At the vdW-DF2 level, trifluoroacetylacetone (enol) adsorbed on bare Rh(111) (adsorbed without dissociation, 1.01/nm²) shows a shortest C-Rh bond length between adsorbate and surface of 2.21 Å. At the rev-vdW-DF2 level, CH<sub>3</sub>CCHCCH<sub>2</sub> adsorbed on the Al/Rh termination of RhAl(110) shows a minimum adsorbate–surface C–Rh distance of 2.22 Å, a minimum adsorbate–surface C–Al distance of 1.98 Å, a minimum adsorbate–surface H–Rh distance of 2.01 Å and a maximum C–C bond distance in the adsorbate of 1.51 Å.